Calculated properties

compound	system	method	remark	Hf 4f7/2 core-level shift with respect to the substrate line [eV]
HfO2(-111) (monoclinic, clean surface)	surface Hf atom (bonded to 6 O, and to Cl of the adsorbate; 1.3 Å below the adsorbate-free surface's top heavy atom; one of 2 alike) beside intact adsorbed BCl3, coverage 0.76 per nm²	PBEsol ΔSCF on r2SCAN+rVV10 geometries	its lab check passed, but had no case like this; less sure for a transition metal in a compound	0.10